compound	symmetry	system	functional	result
tetragonal Ni₄₇AuGe₁₆	I4/mmm, No. 139	-	r2SCAN	cell volume per atom 11.2 Å3/atom
Ag16AuIn15Te24Se8	P1	-	r2SCAN+rVV10	crystallographic density D_x 6.01 g/cm3; energy above the lowest-energy combination of other phases 26 meV/atom; cohesive energy (E_coh) 3.08 eV per atom; DOS(E_F) 0.22 per eV per atom
cubic RuZn₆	Fm-3m, No. 225	(331) surface plane	r2SCAN	γ_surf 1.38 J m⁻²
1T-titanium(IV) selenide	-	-	r2SCAN+rVV10	interlayer slip barrier per unit area 3.14 meV/Å²; interlayer sliding barrier (at the harder gap if there are two) 3.14 meV/Å²